{"compound": "Pm-3m RbCaF3(100) on Pm-3m SrTiO3(100)", "method": "r2SCAN+rVV10 with HSE06 band edges", "valence offset (film less substrate) [eV]": -2.72, "conduction offset (film less substrate) [eV]": 2.67}
{"compound": "cubic ordered Cd0.125Zn0.875Se", "space_group": "F-43m, No. 216", "method": "HSE06 with spin-orbit coupling where it matters, averaged at 300 K, over all directions", "mean hole mass in HSE06 [mₑ]": 0.71}
{"compound": "Ga0.3125Al0.6875As/InP heterojunction, strained to In0.5625Ga0.4375P (001)", "method": "HSE06 + spin-orbit coupling", "electron barrier from the first layer into the second [eV]": -0.465, "hole barrier from the first layer into the second [eV]": -0.0371, "calculated first layer's gap [eV]": 1.93, "calculated second layer's gap [eV]": 1.42}
{"compound": "film of TaB2(10-11) on AlTaO4(001)", "method": "r2SCAN+rVV10 with HSE06 band edges", "remark": "this method failed a lab check: a barrier's change between two metals on one substrate", "electron barrier [eV]": 0.572, "hole barrier [eV]": 4.41}
{"compound": "Pna21 ZnSiN2(010) on P42/nmc HfO2(100), fit 2", "method": "r2SCAN+rVV10 with HSE06 band edges", "valence offset (film less substrate) [eV]": 1.97, "conduction offset (film less substrate) [eV]": 0.549}
{"compound": "Bi2O2Se(101)/TlInS2(0001) interface", "method": "r2SCAN+rVV10 with HSE06 band edges", "valence offset (film less substrate) [eV]": -1.01, "conduction offset (film less substrate) [eV]": -0.850}
{"compound": "PbCl2(100) with an Al(100) overlayer", "method": "r2SCAN+rVV10", "shortest distance across [Å]": 2.22, "interface dipole [eV]": -0.990}
{"compound": "1L TiS3 contacted by Rh(100)", "method": "r2SCAN+rVV10", "remark": "the sheet didn't stay whole", "unrelaxed work of separation [J/m²]": 3.46, "spacing [Å]": 1.91, "work function of the contact [eV]": 5.21, "change of vacuum level on adding the sheet [eV]": -0.210}